Computed values

PbGe2 (P-6m2, #187), on the lattice of SnGe2
functional: RPBE
DOS within ~0.4 eV of E_F: 0.167 states/eV per atom

SnGeSe4 (P2_1/c, #14), -0.8% uniaxial strain along [010]
functional: PBEsol
remark: doubtful
DOS within ~0.4 eV of E_F: 0.232 states/eV per atom

TiTaW2 (P-3m1, #164), +2% uniaxial strain along [11-20]
functional: PBE
DOS within ~0.4 eV of E_F: 0.998 states/eV per atom

Nb4VSe8 (P6_3/mmc, #194), at 8 GPa
functional: r2SCAN+D3(BJ)
DOS within ~0.4 eV of E_F: 0.327 states/eV per atom
spin polarisation in the vicinity of the Fermi level: 17.47 %
max. atomic spin moment m_s: 1.712 Bohr magnetons